Simulation summary

When orthorhombic Au₅As (Amm2) is calculated with r2SCAN, the electrons per atom (filled shells, Au 5d) is 9.7, the band centre from the Fermi level (filled shells, Au 5d) is -4.34 eV, the electrons per atom (filled shells, As 4s) is 1.9, the band centre from the Fermi level (filled shells, As 4s) is -10.79 eV, the electrons per atom (filled shells, As 4p) is 3.4 and the band centre from the Fermi level (filled shells, As 4p) is -4.19 eV.
When Ti8Pt7Al15 (Imm2) is calculated with r2SCAN, the electrons per atom (filled shells, Ti 3d) is 3.0, the band centre from the Fermi level (filled shells, Ti 3d) is -1.94 eV, the electrons per atom (filled shells, Pt 5d) is 8.9, the band centre from the Fermi level (filled shells, Pt 5d) is -5.05 eV, the electrons per atom (filled shells, Al 3p) is 2.3 and the band centre from the Fermi level (filled shells, Al 3p) is -4.16 eV.
We ran r2SCAN+rVV10 on BaNiO3-type BaTiSe₃ and found that its electrons per atom (filled shells, Ba 5p) is 6.0, its band centre from the Fermi level (filled shells, Ba 5p) is -13.28 eV, its electrons per atom (filled shells, Ti 3d) is 2.7, its band centre from the Fermi level (filled shells, Ti 3d) is -2.81 eV, its electrons per atom (filled shells, Se 4p) is 4.8 and its band centre from the Fermi level (filled shells, Se 4p) is -2.56 eV.
When rhombohedral Ca₄Ga₂Al (R3̄m) is calculated with r2SCAN, the electrons per atom (filled shells, Ga 4s) is 1.6, the band centre from the Fermi level (filled shells, Ga 4s) is -5.82 eV, the electrons per atom (filled shells, Ga 4p) is 3.3, the band centre from the Fermi level (filled shells, Ga 4p) is -1.17 eV, the electrons per atom (filled shells, Al 3p) is 2.5 and the band centre from the Fermi level (filled shells, Al 3p) is -1.73 eV.
We ran r2SCAN on monoclinic Y₂Sc₃Pd₂ (C2/m) and found that its electrons per atom (filled shells, Y 4d) is 2.1, its band centre from the Fermi level (filled shells, Y 4d) is -1.35 eV, its electrons per atom (filled shells, Sc 3d) is 1.7, its band centre from the Fermi level (filled shells, Sc 3d) is -1.46 eV, its electrons per atom (filled shells, Pd 4d) is 9.3 and its band centre from the Fermi level (filled shells, Pd 4d) is -3.74 eV.
We ran r2SCAN on orthorhombic AlSiP₃ (Pnma) and found that its electrons per atom (filled shells, Al 3p) is 1.9, its electrons per atom (filled shells, Si 3p) is 2.4, its electrons per atom (filled shells, P 3p) is 3.7 and its band centre from the valence band top (filled shells, P 3p) is -3.87 eV.
When tetragonal Mg₂NiIr₃Sn₄ (P4̄m2) is calculated with r2SCAN, the electrons per atom (filled shells, Ni 3d) is 8.9, the band centre from the Fermi level (filled shells, Ni 3d) is -1.82 eV, the electrons per atom (filled shells, Ir 5d) is 8.3, the band centre from the Fermi level (filled shells, Ir 5d) is -2.92 eV, the electrons per atom (filled shells, Sn 5s) is 1.4 and the band centre from the Fermi level (filled shells, Sn 5s) is -8.40 eV.
When monoclinic BaCu₂RhF₈ (C2/m) is calculated with r2SCAN+U, the electrons per atom (filled shells, F 2p) is 5.6 and the band centre from the Fermi level (filled shells, F 2p) is -5.50 eV.
When orthorhombic Y₂Ir (Pnma) is calculated with r2SCAN, the electrons per atom (filled shells, Y 4d) is 2.0, the band centre from the Fermi level (filled shells, Y 4d) is -2.05 eV, the electrons per atom (filled shells, Ir 5d) is 8.1 and the band centre from the Fermi level (filled shells, Ir 5d) is -2.55 eV.
When tetragonal MnPd₁₅Sn₄ (P4/mmm) is calculated with r2SCAN, the electrons per atom (filled shells, Sn 5p) is 2.4 and the band centre from the Fermi level (filled shells, Sn 5p) is -4.25 eV.
We ran r2SCAN on MnTa2Te4 (C2/m) and found that its electrons per atom (filled shells, Mn 3d) is 5.4, its band centre from the Fermi level (filled shells, Mn 3d) is -3.72 eV, its electrons per atom (filled shells, Ta 5d) is 4.1, its band centre from the Fermi level (filled shells, Ta 5d) is -2.42 eV, its electrons per atom (filled shells, Te 5s) is 1.8 and its band centre from the Fermi level (filled shells, Te 5s) is -11.85 eV.
We ran r2SCAN on rhombohedral BaSc₂O(BO₃)₂ (R32) and found that its electrons per atom (filled shells, O 2p) is 5.0 and its band centre from the valence band top (filled shells, O 2p) is -2.23 eV.
We ran r2SCAN on cubic Pt₂As₂O₇ (Fd3̄m) and found that its electrons per atom (filled shells, O 2p) is 4.8 and its band centre from the valence band top (filled shells, O 2p) is -4.76 eV.
When monoclinic Rb₃UNp₂S₆ (C2/m) is calculated with r2SCAN+rVV10, the electrons per atom (filled shells, Np 5f) is 4.2, the band centre from the valence band top (filled shells, Np 5f) is -0.97 eV, the electrons per atom (filled shells, S 3p) is 4.8 and the band centre from the valence band top (filled shells, S 3p) is -3.65 eV.
We ran r2SCAN+rVV10 on triclinic C₁₂H₆Cl₂N₄O₅ (P1̄) and found that its electrons per atom (filled shells, C 2p) is 2.7, its band centre from the valence band top (filled shells, C 2p) is -4.88 eV, its electrons per atom (filled shells, H 1s) is 0.7, its band centre from the valence band top (filled shells, H 1s) is -5.68 eV, its electrons per atom (filled shells, O 2p) is 4.4 and its band centre from the valence band top (filled shells, O 2p) is -3.47 eV.
When tetragonal CrAuAl₂ (P4/mmm) is calculated with r2SCAN, the electrons per atom (filled shells, Cr 3d) is 5.2, the band centre from the Fermi level (filled shells, Cr 3d) is -2.03 eV, the electrons per atom (filled shells, Au 5d) is 9.5, the band centre from the Fermi level (filled shells, Au 5d) is -6.10 eV, the electrons per atom (filled shells, Al 3p) is 2.4 and the band centre from the Fermi level (filled shells, Al 3p) is -4.32 eV.
We ran r2SCAN+U+rVV10 on monoclinic YbCo(OH)₂Cl₂ (Pm) and found that its electrons per atom (filled shells, Yb 5d) is 1.0, its band centre from the Fermi level (filled shells, Yb 5d) is -6.17 eV, its electrons per atom (filled shells, Yb 4f) is 13.4, its band centre from the Fermi level (filled shells, Yb 4f) is -0.68 eV, its electrons per atom (filled shells, Co 3d) is 7.4 and its band centre from the Fermi level (filled shells, Co 3d) is -3.84 eV.
We ran r2SCAN on orthorhombic LaPt₅Si₃ (Cmcm) and found that its electrons per atom (filled shells, La 5d) is 2.0, its band centre from the Fermi level (filled shells, La 5d) is -2.97 eV, its electrons per atom (filled shells, La 4f) is 0.2, its band centre from the Fermi level (filled shells, La 4f) is -2.06 eV, its electrons per atom (filled shells, Pt 5d) is 9.0 and its band centre from the Fermi level (filled shells, Pt 5d) is -4.13 eV.
We ran r2SCAN on orthorhombic Ho₂Ni₂Al (Immm) and found that its electrons per atom (filled shells, Ho 5d) is 2.2, its band centre from the Fermi level (filled shells, Ho 5d) is -2.30 eV, its electrons per atom (filled shells, Ni 3d) is 8.9, its band centre from the Fermi level (filled shells, Ni 3d) is -2.06 eV, its electrons per atom (filled shells, Al 3p) is 2.5 and its band centre from the Fermi level (filled shells, Al 3p) is -2.59 eV.
When Mn3Te2Se2 (C2/m) is calculated with r2SCAN, the electrons per atom (filled shells, Mn 3d) is 5.4, the band centre from the Fermi level (filled shells, Mn 3d) is -3.37 eV, the electrons per atom (filled shells, Te 5s) is 1.9, the band centre from the Fermi level (filled shells, Te 5s) is -11.35 eV, the electrons per atom (filled shells, Te 5p) is 4.6 and the band centre from the Fermi level (filled shells, Te 5p) is -2.93 eV.
When tetragonal Mn₂FeRh₃ (P4/mmm) is calculated with r2SCAN, the electrons per atom (filled shells, Mn 3d) is 5.5, the band centre from the Fermi level (filled shells, Mn 3d) is -2.52 eV, the electrons per atom (filled shells, Fe 3d) is 6.4, the band centre from the Fermi level (filled shells, Fe 3d) is -3.82 eV, the electrons per atom (filled shells, Rh 4d) is 8.4 and the band centre from the Fermi level (filled shells, Rh 4d) is -2.58 eV.
We ran r2SCAN on La3Te4O10Cl5 (P-1) and found that its electrons per atom (filled shells, Te 5p) is 1.9, its band centre from the valence band top (filled shells, Te 5p) is -4.02 eV, its electrons per atom (filled shells, Cl 3p) is 5.5, its band centre from the valence band top (filled shells, Cl 3p) is -1.47 eV, its electrons per atom (filled shells, O 2p) is 4.9 and its band centre from the valence band top (filled shells, O 2p) is -2.45 eV.
When monoclinic Mg₂Ag₂Zn₃ (C2/m) is calculated with r2SCAN, the electrons per atom (filled shells, Ag 4d) is 9.9, the band centre from the Fermi level (filled shells, Ag 4d) is -5.55 eV, the electrons per atom (filled shells, Zn 3d) is 10 and the band centre from the Fermi level (filled shells, Zn 3d) is -7.70 eV.
We ran r2SCAN on Cu3Ge (I4/mmm) and found that its electrons per atom (filled shells, Cu 3d) is 9.7, its band centre from the Fermi level (filled shells, Cu 3d) is -3.54 eV, its electrons per atom (filled shells, Ge 4s) is 1.6, its band centre from the Fermi level (filled shells, Ge 4s) is -9.30 eV, its electrons per atom (filled shells, Ge 4p) is 3.4 and its band centre from the Fermi level (filled shells, Ge 4p) is -4.42 eV.
When KBeCrTe3 (Cmcm) is calculated with r2SCAN+rVV10, the electrons per atom (filled shells, K 3p) is 6.0, the band centre from the Fermi level (filled shells, K 3p) is -14.48 eV, the electrons per atom (filled shells, Cr 3d) is 4.8, the band centre from the Fermi level (filled shells, Cr 3d) is -2.15 eV, the electrons per atom (filled shells, Te 5s) is 1.7 and the band centre from the Fermi level (filled shells, Te 5s) is -11.04 eV.
We ran r2SCAN+rVV10 on monoclinic RuSnSb₆ (C2/m) and found that its electrons per atom (filled shells, Sb 5s) is 1.7, its band centre from the Fermi level (filled shells, Sb 5s) is -9.53 eV, its electrons per atom (filled shells, Sb 5p) is 3.2 and its band centre from the Fermi level (filled shells, Sb 5p) is -3.25 eV.
We ran r2SCAN+U on monoclinic Li₄AlCr₃O₈ (P2/m) and found that its electrons per atom (filled shells, Al 3p) is 0.6, its band centre from the valence band top (filled shells, Al 3p) is -4.94 eV, its electrons per atom (filled shells, Cr 3d) is 4.1, its band centre from the valence band top (filled shells, Cr 3d) is -2.24 eV, its electrons per atom (filled shells, O 2p) is 5.1 and its band centre from the valence band top (filled shells, O 2p) is -3.52 eV.
We ran r2SCAN on orthorhombic Y₂Ag₄Al₃ (Fmmm) and found that its electrons per atom (filled shells, Y 4d) is 2.2, its band centre from the Fermi level (filled shells, Y 4d) is -2.18 eV, its electrons per atom (filled shells, Ag 4d) is 9.7, its band centre from the Fermi level (filled shells, Ag 4d) is -5.31 eV, its electrons per atom (filled shells, Al 3p) is 2.5 and its band centre from the Fermi level (filled shells, Al 3p) is -3.50 eV.
When orthorhombic PbSO₄ (Pnma) is calculated with r2SCAN, the electrons per atom (filled shells, Pb 6s) is 1.9, the band centre from the valence band top (filled shells, Pb 6s) is -4.82 eV, the electrons per atom (filled shells, Pb 6p) is 0.8, the band centre from the valence band top (filled shells, Pb 6p) is -4.14 eV, the electrons per atom (filled shells, S 3p) is 1.2 and the band centre from the valence band top (filled shells, S 3p) is -6.04 eV.
We ran r2SCAN on tetragonal EuRh₂Si₂ (I4/mmm) and found that its electrons per atom (filled shells, Eu 5d) is 1.8, its band centre from the Fermi level (filled shells, Eu 5d) is -3.60 eV, its electrons per atom (filled shells, Eu 4f) is 6.7, its band centre from the Fermi level (filled shells, Eu 4f) is -0.39 eV, its electrons per atom (filled shells, Rh 4d) is 8.3 and its band centre from the Fermi level (filled shells, Rh 4d) is -3.35 eV.
We ran r2SCAN on LaNi5Sn (P63/mmc) and found that its electrons per atom (filled shells, Sn 5s) is 1.4, its band centre from the Fermi level (filled shells, Sn 5s) is -8.15 eV, its electrons per atom (filled shells, Sn 5p) is 2.9 and its band centre from the Fermi level (filled shells, Sn 5p) is -3.66 eV.
We ran r2SCAN on Eu6OsO12 (R-3) and found that its electrons per atom (filled shells, Eu 5d) is 1.1, its band centre from the Fermi level (filled shells, Eu 5d) is -3.43 eV, its electrons per atom (filled shells, Eu 4f) is 6.2, its band centre from the Fermi level (filled shells, Eu 4f) is -1.21 eV, its electrons per atom (filled shells, Os 5d) is 5.0 and its band centre from the Fermi level (filled shells, Os 5d) is -5.35 eV.